Simulation summary

We ran transition-state theory on r²SCAN+rVV10 on the reaction N-H* + Hf(NMe2)4 → N-Hf(NMe2)3* + HNMe2 (Hf(NMe2)4 = tetrakis(dimethylamido)hafnium) at a full inhibitor layer of dichlorodimethylsilane (bound by SiMe2Cl2 + H* → SiC2H6Cl* + HCl; 2.6 per nm²) on a-Si3N4 with 4.3 NH2/nm² and 4.3 NH/nm² (supercell area 1.16 nm², p_gas = 10 Pa) (remark: not checked against measurements; its edge-sharing tetrahedra may be unusually reactive; one patch of a glass that a learned potential made; the slab has a lower form; with estimated vibrations) and found that its log10 of the net turnover frequency in s⁻¹ at 150 °C, neglecting competing reactions is -19.0, its log10 of the net turnover frequency in s⁻¹ at 250 °C, neglecting competing reactions is -16.6 and its log10 of the net turnover frequency in s⁻¹ at 350 °C, neglecting competing reactions is -15.0. We ran transition-state theory on ωB97M-V//r²SCAN+rVV10 on the reaction O-H* + Ru(EtCp)2 → O-Ru(EtCp)* + EtCpH (Ru(EtCp)2 = bis(ethylcyclopentadienyl)ruthenium) at a full inhibitor layer of HCOOH (bound by HCOOH + OH* → CHO2* + H2O; 4.1 per nm²), less one molecule per cell, on amorphous SiO2 surface with an OH density of 4.1 nm⁻² (supercell area 1.45 nm², p_gas = 10 Pa) (remark: not checked against measurements; from a constrained structure, not a true saddle; one patch of a glass that a learned potential made; the slab has a lower form; with estimated vibrations) and found that its log10 of the net turnover frequency in s⁻¹ at 150 °C, neglecting competing reactions is -30.8, its log10 of the net turnover frequency in s⁻¹ at 250 °C, neglecting competing reactions is -25.6 and its log10 of the net turnover frequency in s⁻¹ at 350 °C, neglecting competing reactions is -22.0. We ran transition-state theory on optB88-vdW//r²SCAN+rVV10 on the reaction C6H6N* + H2O → aniline + OH* at a full inhibitor layer of aniline (bound by aniline → C6H6N* + ½ H2; 2.6 per nm²) on Mo (110), bare (supercell area 1.54 nm², p_gas = 10 Pa) (remark: r2SCAN+rVV10 missed its lab check on layers' densities and losses; the loss may only thin the layer) and found that its log10 of the net turnover frequency in s⁻¹ at 150 °C, neglecting competing reactions is -12.9, its log10 of the net turnover frequency in s⁻¹ at 250 °C, neglecting competing reactions is -10.2, its log10 of the net turnover frequency in s⁻¹ at 350 °C, neglecting competing reactions is -8.5 and its log10 of the net turnover frequency in s⁻¹ at 450 °C, neglecting competing reactions is -7.2. We ran transition-state theory on r²SCAN+rVV10 on the reaction O-H* + AsH3 → O-AsH2* + H2 on amorphous Al2O3 surface with an OH density of 7.2 nm⁻² (supercell area 1.11 nm², p_gas = 10 Pa) (remark: this method missed its lab check on sticking probabilities; a lower path may exist; a product has no bond to the surface, and might desorb; includes a surface proton's move; one patch of a glass that a learned potential made; the slab has a lower form) and found that its log10 of the net turnover frequency in s⁻¹ at 150 °C, neglecting competing reactions is -17.7, its log10 of the net turnover frequency in s⁻¹ at 250 °C, neglecting competing reactions is -14.3, its log10 of the net turnover frequency in s⁻¹ at 350 °C, neglecting competing reactions is -11.9 and its log10 of the net turnover frequency in s⁻¹ at 450 °C, neglecting competing reactions is -10.2. When the reaction Ru(tmm)(CO)3 → C7H5O3Ru* + H* (by C-H scission; Ru(tmm)(CO)3 = tricarbonyl(trimethylenemethane)ruthenium) at a full inhibitor layer of pentanenitrile (bound by BuCN → C5H8N* + ½ H2; 2.5 per nm²) on bare Ru(0001) (1.57 nm² cell, gas at 10 Pa) is calculated with transition-state theory on r²SCAN+rVV10 (remark: not checked against measurements; assumes that the H is carried off; with estimated vibrations), the log10 of the net turnover frequency in s⁻¹ at 150 °C, neglecting competing reactions is -4.8, the log10 of the net turnover frequency in s⁻¹ at 250 °C, neglecting competing reactions is -4.1 and the log10 of the net turnover frequency in s⁻¹ at 350 °C, neglecting competing reactions is -3.6. We ran transition-state theory on rev-vdW-DF2//r²SCAN+rVV10 on the reaction SiH2I2 → SiHI* + H* + I* (in which further bonds part too) on W (110), bare (supercell area 1.13 nm², p_gas = 10 Pa) (remark: this method missed its lab check on sticking probabilities; a lower, reacted state exists; an upper limit; no saddle was found; other bonds change too) and found that its log10 of the net turnover frequency in s⁻¹ at 150 °C, neglecting competing reactions is 4.2, its log10 of the net turnover frequency in s⁻¹ at 250 °C, neglecting competing reactions is 4.1, its log10 of the net turnover frequency in s⁻¹ at 350 °C, neglecting competing reactions is 4.1 and its log10 of the net turnover frequency in s⁻¹ at 450 °C, neglecting competing reactions is 4.1. We ran transition-state theory on HSE06-D3(BJ)//r²SCAN+rVV10 on the reaction O-H* + Hf(MeCp)2Me(OMe) → O-Hf(MeCp)2Me* + MeOH (Hf(MeCp)2Me(OMe) = methoxo(methyl)bis(methylcyclopentadienyl)hafnium) at a full inhibitor layer of trimethoxy(propyl)silane (bound by Si(nPr)(OMe)3 + H* → SiC5H13O2* + CH4O; 2.5 per nm²) on amorphous HfO2 surface with an OH density of 6.7 nm⁻² (supercell area 1.19 nm², p_gas = 10 Pa) (remark: not checked against measurements; a structure isn't fully relaxed; from a constrained structure, not a true saddle; one patch of a glass that a learned potential made; the final products' energy is unknown; with estimated vibrations) and found that its log10 of the net turnover frequency in s⁻¹ at 150 °C, neglecting competing reactions is -50.8, its log10 of the net turnover frequency in s⁻¹ at 250 °C, neglecting competing reactions is -41.9 and its log10 of the net turnover frequency in s⁻¹ at 350 °C, neglecting competing reactions is -35.8. We ran transition-state theory on rev-vdW-DF2//r²SCAN+rVV10 on the reaction [C6H13S]* + Ru(EtCp)2 → EtCp* + [C6H13S]Ru(EtCp) (Ru(EtCp)2 = bis(ethylcyclopentadienyl)ruthenium) at a full inhibitor layer of hexanethiol (bound by HexSH → C6H13S* + ½ H2; 5.6 per nm²), less one molecule per cell, on bare TiN(100) (1.78 nm² cell, gas at 10 Pa) (remark: not checked against measurements; from a constrained structure, not a true saddle; the final products' energy is unknown; with estimated vibrations) and found that its log10 of the net turnover frequency in s⁻¹ at 150 °C, neglecting competing reactions is -67.3, its log10 of the net turnover frequency in s⁻¹ at 250 °C, neglecting competing reactions is -54.6 and its log10 of the net turnover frequency in s⁻¹ at 350 °C, neglecting competing reactions is -45.9. When the reaction Si(nPr)Cl3 → Si(nPr)Cl2* + Cl* (Si(nPr)Cl3 = trichloro(propyl)silane) on Cu (111), bare (supercell area 0.88 nm², p_gas = 10 Pa) is calculated with transition-state theory on r²SCAN+rVV10 (remark: this method missed its lab check on sticking probabilities; the product can fall back, so it assumes a further step that takes 1 s), the log10 of the net turnover frequency in s⁻¹ at 150 °C, neglecting competing reactions is -2.6, the log10 of the net turnover frequency in s⁻¹ at 250 °C, neglecting competing reactions is -2.2, the log10 of the net turnover frequency in s⁻¹ at 350 °C, neglecting competing reactions is -2.0 and the log10 of the net turnover frequency in s⁻¹ at 450 °C, neglecting competing reactions is -2.4. When the reaction [C4H10O3P]* + Ru(tmm)(CO)3 → [C4H10O3P]Ru(tmm)(CO)2* + CO (Ru(tmm)(CO)3 = tricarbonyl(trimethylenemethane)ruthenium) at a full inhibitor layer of butylphosphonic acid (bound by BuPO3H2 + H* → PC4H10O3* + H2; 5.1 per nm²) on Si(100)-(2×1), with one H on each dimer atom (1.18 nm² cell, gas at 10 Pa) is calculated with transition-state theory on rev-vdW-DF2//r²SCAN+rVV10 (remark: not checked against measurements; from a constrained structure, not a true saddle; the final products' energy is unknown; with estimated vibrations), the log10 of the net turnover frequency in s⁻¹ at 150 °C, neglecting competing reactions is -67.7, the log10 of the net turnover frequency in s⁻¹ at 250 °C, neglecting competing reactions is -54.6 and the log10 of the net turnover frequency in s⁻¹ at 350 °C, neglecting competing reactions is -45.7. When the reaction Mo(MeCp)(CO)2(NO) → O* + C8H7MoNO2* (Mo(MeCp)(CO)2(NO) = dicarbonyl(methylcyclopentadienyl)(nitrosyl)molybdenum) on bare C54 TiSi2(001) surface (supercell area 1.57 nm², p_gas = 10 Pa) is calculated with transition-state theory on r²SCAN+rVV10 (remark: this method missed its lab check on sticking probabilities; other bonds change too; the adsorbed molecule has a nearly broken bond; the slab has a lower form), the log10 of the net turnover frequency in s⁻¹ at 150 °C, neglecting competing reactions is 4.2, the log10 of the net turnover frequency in s⁻¹ at 250 °C, neglecting competing reactions is 4.2, the log10 of the net turnover frequency in s⁻¹ at 350 °C, neglecting competing reactions is 4.1 and the log10 of the net turnover frequency in s⁻¹ at 450 °C, neglecting competing reactions is 4.1. We ran transition-state theory on optB88-vdW//r²SCAN+rVV10 on the reaction MoCl5 → MoCl4* + Cl* at a full inhibitor layer of butanethiol (bound by BuSH + OH* → C4H9S* + H2O; 4.1 per nm²), less one molecule per cell, on amorphous MoO3 with 4.1 OH/nm² (model of the native oxide on Mo) (supercell area 1.46 nm², p_gas = 10 Pa) (remark: not checked against measurements; a product has no bond to the surface, and might desorb; a structure isn't fully relaxed; a surface atom is drawn up, over an unknown barrier; from a constrained structure, not a true saddle; may be too low, as electrons probably enter the slab's coarsely sampled conduction band; one patch of a glass that a learned potential made; the product can fall back, so it assumes a further step that takes 1 s; with estimated vibrations) and found that its log10 of the net turnover frequency in s⁻¹ at 250 °C, neglecting competing reactions is 2.0, its log10 of the net turnover frequency in s⁻¹ at 400 °C, neglecting competing reactions is -0.8 and its log10 of the net turnover frequency in s⁻¹ at 550 °C, neglecting competing reactions is -3.2.